First-principles data

cubic zinc telluride in F-43m, cubic, pure shear stress on the (111) plane in the [11-2] direction; r2SCAN; d(Zn–Te) of the most stretched bond at shear strain γ = 0% 2.648 Å; d(Zn–Te) of the most stretched bond at shear strain γ = 1.4% 2.651 Å; d(Zn–Te) of the most stretched bond at shear strain γ = 3.5% 2.654 Å; d(Zn–Te) of the most stretched bond at shear strain γ = 7% 2.661 Å; d(Zn–Te) of the most stretched bond at shear strain γ = 10.5% 2.668 Å; d(Zn–Te) of the most stretched bond at shear strain γ = 14% 2.675 Å